Simulation summary

According to BEEF-vdW, MgIn8Bi6 (R-3) has a DOS within ~0.4 eV of E$_{F}$ of 0.421 states/eV per atom.